First-principles data

With r2SCAN meta-GGA, we obtain for the Σ5 (001) twist grain boundary in fcc Cu (remark: not checked against measurements) a work of separation of 2.66 J m-2. With DFT (PBEsol), we obtain for the Σ77 (645)[11-2] symmetric tilt grain boundary in fcc Ir (remark: not checked against measurements) a work of separation of 4.32 J m-2. With r2SCAN meta-GGA, we obtain for the Σ79 (11 1 6)[11-2] symmetric tilt grain boundary in bcc W (remark: not checked against measurements) a work of separation of 4.93 J m-2. With DFT (PBEsol), we obtain for the Σ17[001](530) symmetric tilt GB in BCC Mo (remark: not checked against measurements) a work of separation of 4.83 J m-2. Calculations on fcc Al Σ3 (771)/(113) [1-10] asymmetric tilt grain boundary with r2SCAN meta-GGA (remark: not checked against measurements) yield a work of separation of 1.88 J m-2. With r2SCAN meta-GGA, we obtain for the Σ27 (552)[1-10] symmetric tilt grain boundary in CsCl-type NiAl (remark: not checked against measurements; the cut leaves faces that lie above the crystal's plain ones) a work of separation of 2.92 J m-2. Calculations on the Σ37 (750)[001] symmetric tilt grain boundary in fcc Rh with DFT (PBEsol) (remark: not checked against measurements) yield a work of separation of 4.36 J m-2.